Computed values

## orthorhombic Hg4MgSeTe4 (#44)
PET-OMat-S (machine-learned potential) results
E_form: -0.33 eV atom⁻¹

## monoclinic Rb3K3H4Br2 (#5)
PBEsol results
E_form: -0.72 eV atom⁻¹

## hexagonal Ga2Tl3Na3N6 (#174)
LDA results
E_form: 0.10 eV atom⁻¹

## MgCrMn2B4 (Pmmm)
HSE06 results
E_form: 0.20 eV atom⁻¹

## HfTiVTe6 (P3m1)
optB88-vdW results
remark: doubtful: it includes the strain energy of another functional's geometry
E_form: -0.61 eV atom⁻¹

## tetragonal GaInCo2Ir2Hf2 (#115)
PET-OMat-S (machine-learned potential) results
E_form: -0.51 eV atom⁻¹

## orthorhombic CuIrO4 (#65)
HSE06 results
E_form: -0.45 eV atom⁻¹

## tetragonal Co2Mn4SiGe (#115)
r²SCAN results
remark: doubtful: it includes the strain energy of another functional's geometry
E_form: -0.20 eV atom⁻¹